Computed values

| formula | symmetry | theory | remark | result |
|---|---|---|---|---|
| AlMg2Zn3Y3La3 | Imm2, no. 44 | r²SCAN | without LO-TO splitting | highest Γ-point phonon frequency 226 cm-1 |
| PtSrP | P-6m2, no. 187 | PBEsol | - | average volume per atom 21.5 Å3/atom |